Simulation summary

NaFeAs (#129), (100) facet, film 3.9 angstroms in thickness | PET-MAD-S 1.6 (machine-learned potential) | surface energy γ 1.1 J/m^2
Nb4FeSi (P4/mcc) | DFT (PBE) | cell length a 6.165 Å | unit-cell edge length c 5.090 Å